First-principles data

Within r2SCAN, aluminum impurity at the (11-22)[1-100] symmetric tilt boundary in hexagonal close-packed ruthenium (one solute atom per 0.95 nm²) (remark: this method missed its lab check) is found to have an impurity segregation energy from substitutional solution in bulk ruthenium, energetically most favourable site (negative if bound) of -0.31 eV.